First-principles data

Task: estimate the LAK with a full core hole on r2SCAN geometries result for an O atom (neighbours Ga at 1.90 Å (which has 4 O), Ga at 1.96 Å (3 O), Ga at 1.99 Å (4 O); 2.03 Å from the defect) at an O vacancy (charge 0; the missing O was bonded to 2 Ga and 1 Zn; nearest metals Ga at 1.7 Å, Ga at 1.8 Å, Zn at 1.9 Å, Zn at 2.9 Å and Zn at 3.6 Å) in InGaZnO<sub>4</sub> (amorphous, low density, 5.24 g/cm³) (spectral broadening 1 eV, measured ZnO peak used as the energy calibration standard) (remark: such values missed their lab check; a learned potential made the glass).
Answer: onset of the O K-edge absorption (where the cross-section reaches 0.25 Mb) 531.92 eV, centroid of the O K-edge absorption (over 528 to 548 eV) 538.38 eV, peak energy of the O K-edge absorption (1st of 3 peaks) 534.3 eV, peak energy of the O K-edge absorption (2nd of 3 peaks) 536.8 eV and peak energy of the O K-edge absorption (3rd of 3 peaks) 547.2 eV